carbon, sheet, in-plane uniaxial ε = -1%, ⊥ shortest lattice translation | AIREBO (force field) | lowest optical phonon at the zone centre (negative if imaginary) 516.2 cm⁻¹